Computed values

According to r2SCAN+U, WNiCu$_{2}$O$_{5}$ (P$\bar{1}$, #2) has a maximum on-site magnetic moment of 1.71 μ_B, a magnetisation μ$_{0M}$ of 0.00 T and a magnetic energy difference ΔE = E$_{other}$ − E$_{FM}$ (lowest-energy other order) of -1 meV per magnetic atom.
At the r²SCAN level, PtPdMn (P4/mmm, #123) shows a maximum on-site magnetic moment of 4.15 μ_B, a magnetisation μ$_{0M}$ of 0.00 T, a modulus of the electron spin polarization P(E$_{F}$) of 0.00 % and a magnetic energy difference ΔE = E$_{other}$ − E$_{FM}$ (lowest-energy other order) of -124 meV per magnetic atom.
At the r²SCAN level, MnFeHfN3 (Pc) shows a maximum on-site magnetic moment of 3.50 μ_B and a magnetisation μ$_{0M}$ of 0.00 T.
According to r²SCAN, IrAuO$_{4}$ (P2$_{1}$/c, #14) has a maximum on-site magnetic moment of 0.27 μ_B, a magnetisation μ$_{0M}$ of 0.00 T, a modulus of the electron spin polarization P(E$_{F}$) of 0.00 % and a magnetic energy difference ΔE = E$_{other}$ − E$_{FM}$ (lowest-energy other order) of -9.8 meV per magnetic atom.
At the HSE06+D3 level, AgInO$_{5}$As (P$\bar{1}$, #2) shows a maximum on-site magnetic moment of 0.47 μ_B, a magnetisation μ$_{0M}$ of 0.00 T and a magnetic energy difference ΔE = E$_{other}$ − E$_{FM}$ (lowest-energy other order) of -6 meV per magnetic atom.
According to PBEsol, NiCuCa$_{2}$N$_{2}$ (P4$_{2}$/mnm, #136) (remark: the magnetic order is undecided) has a maximum on-site magnetic moment of 0.55 μ_B, a magnetisation μ$_{0M}$ of 0.13 T, a modulus of the electron spin polarization P(E$_{F}$) of 74 % and a magnetic energy difference ΔE = E$_{other}$ − E$_{FM}$ (lowest-energy other order) of 2 meV per magnetic atom.
At the r2SCAN+U level, VMoO3 (R-3) shows a maximum on-site magnetic moment of 1.65 μ_B and a magnetisation μ$_{0M}$ of 0.00 T.
At the r2SCAN+rVV10 level, CuAg$_{2}$SbO$_{4}$ (Cm, #8) (remark: the magnetic order is undecided) shows a maximum on-site magnetic moment of 0.77 μ_B, a magnetisation μ$_{0M}$ of 0.12 T, a modulus of the electron spin polarization P(E$_{F}$) of 63 % and a magnetic energy difference ΔE = E$_{other}$ − E$_{FM}$ (lowest-energy other order) of 0.0 meV per magnetic atom.
According to r2SCAN+rVV10, NbAlInSe$_{5}$ (P6$_{3}$mc, #186) (remark: the magnetic order is undecided) has a maximum on-site magnetic moment of 0.74 μ_B, a magnetisation μ$_{0M}$ of 0.06 T, a modulus of the electron spin polarization P(E$_{F}$) of 92 % and a magnetic energy difference ΔE = E$_{other}$ − E$_{FM}$ (lowest-energy other order) of 0.0 meV per magnetic atom.
According to r²SCAN, MnGeO$_{4}$ (P2/c, #13) has a maximum on-site magnetic moment of 2.45 μ_B, a magnetisation μ$_{0M}$ of 0.00 T and a magnetic energy difference ΔE = E$_{other}$ − E$_{FM}$ (lowest-energy other order) of -6 meV per magnetic atom.
According to r²SCAN, Y6CrGe (P21/m) has a maximum on-site magnetic moment of 3.92 μ_B, a magnetisation μ$_{0M}$ of 0.00 T, a modulus of the electron spin polarization P(E$_{F}$) of 0.00 % and a magnetic energy difference ΔE = E$_{other}$ − E$_{FM}$ (lowest-energy other order) of -14.5 meV per magnetic atom.
At the r2SCAN+U level, GaFeZn$_{6}$O$_{9}$ (P6$_{3}$/mmc, #194) shows a maximum on-site magnetic moment of 3.73 μ_B, a magnetisation μ$_{0M}$ of 0.00 T and a magnetic energy difference ΔE = E$_{other}$ − E$_{FM}$ (lowest-energy other order) of -265 meV per magnetic atom.
At the HSE06 level, Mn$_{2}$Ba$_{2}$O$_{5}$ (C2, #5) shows a maximum on-site magnetic moment of 3.19 μ_B, a magnetisation μ$_{0M}$ of 0.00 T and a magnetic energy difference ΔE = E$_{other}$ − E$_{FM}$ (lowest-energy other order) of -59 meV per magnetic atom.
At the r²SCAN level, Ca2CrMn2P2O2 (I4/mmm) shows a maximum on-site magnetic moment of 3.53 μ_B, a magnetisation μ$_{0M}$ of 0.00 T and a magnetic energy difference ΔE = E$_{other}$ − E$_{FM}$ (lowest-energy other order) of -323 meV per magnetic atom.
At the r2SCAN+rVV10 level, CoFe$_{3}$Ge$_{2}$ (P3m1, #156) shows a maximum on-site magnetic moment of 2.91 μ_B, a magnetisation μ$_{0M}$ of 1.35 T, a modulus of the electron spin polarization P(E$_{F}$) of 17 % and a magnetic energy difference ΔE = E$_{other}$ − E$_{FM}$ (lowest-energy other order) of 46 meV per magnetic atom.
According to HSE06, OsMg$_{2}$TlO$_{6}$ (P$\bar{1}$, #2) has a maximum on-site magnetic moment of 1.43 μ_B, a magnetisation μ$_{0M}$ of 0.00 T and a magnetic energy difference ΔE = E$_{other}$ − E$_{FM}$ (lowest-energy other order) of -49.3 meV per magnetic atom.
At the r2SCAN+U level, W$_{2}$MgO$_{6}$ (Pbcn, #60) (remark: the magnetic order is undecided) shows a maximum on-site magnetic moment of 0.39 μ_B, a magnetisation μ$_{0M}$ of 0.23 T and a magnetic energy difference ΔE = E$_{other}$ − E$_{FM}$ (lowest-energy other order) of 0.0 meV per magnetic atom.
At the r²SCAN level, Zr12Ti3CrRu8O4 (R-3m) shows a maximum on-site magnetic moment of 2.66 μ_B, a magnetisation μ$_{0M}$ of 0.00 T, a modulus of the electron spin polarization P(E$_{F}$) of 0.00 % and a magnetic energy difference ΔE = E$_{other}$ − E$_{FM}$ (lowest-energy other order) of -6 meV per magnetic atom.
According to r²SCAN, Sr$_{6}$Ge (P2$_{1}$/m, #11) (remark: the magnetic order is undecided) has a maximum on-site magnetic moment of 0.09 μ_B, a magnetisation μ$_{0M}$ of 0.00 T and a modulus of the electron spin polarization P(E$_{F}$) of 8 %.
At the r2SCAN+U level, NiCsO$_{2}$ (I$\bar{4}$2d, #122) shows a maximum on-site magnetic moment of 1.79 μ_B, a magnetisation μ$_{0M}$ of 0.00 T and a magnetic energy difference ΔE = E$_{other}$ − E$_{FM}$ (lowest-energy other order) of -279 meV per magnetic atom.
According to r²SCAN, MnReGe$_{2}$ (P2$_{1}$, #4) has a maximum on-site magnetic moment of 3.33 μ_B, a magnetisation μ$_{0M}$ of 0.00 T, a modulus of the electron spin polarization P(E$_{F}$) of 0.00 % and a magnetic energy difference ΔE = E$_{other}$ − E$_{FM}$ (lowest-energy other order) of -28 meV per magnetic atom.
According to r²SCAN, MnTi$_{7}$HfB$_{18}$ (R3m, #160) has a maximum on-site magnetic moment of 3.21 μ_B, a magnetisation μ$_{0M}$ of 0.17 T, a modulus of the electron spin polarization P(E$_{F}$) of 42 % and a magnetic energy difference ΔE = E$_{other}$ − E$_{FM}$ (lowest-energy other order) of 46 meV per magnetic atom.
According to r²SCAN, CuCo$_{2}$Ge$_{3}$ (P2$_{1}$/c, #14) has a maximum on-site magnetic moment of 0.52 μ_B, a magnetisation μ$_{0M}$ of 0.11 T, a modulus of the electron spin polarization P(E$_{F}$) of 32 % and a magnetic energy difference ΔE = E$_{other}$ − E$_{FM}$ (lowest-energy other order) of 10 meV per magnetic atom.
At the r²SCAN level, VCrC (P4/nmm) shows a maximum on-site magnetic moment of 1.68 μ_B, a magnetisation μ$_{0M}$ of 0.00 T, a modulus of the electron spin polarization P(E$_{F}$) of 0.00 % and a magnetic energy difference ΔE = E$_{other}$ − E$_{FM}$ (lowest-energy other order) of -125 meV per magnetic atom.